Computed values

Formula & Symmetry & Functional & Largest atomic magnetic moment [Bohr magnetons] & Magnetisation μ$_{0M}$ [T] & Energy of the lowest non-ferromagnetic order relative to the ferromagnetic state [meV per magnetic atom] \\
\hline
Mg2CoSe3 & Cmc21 & r2SCAN meta-GGA & 2.39 & 0.00 & -35 \\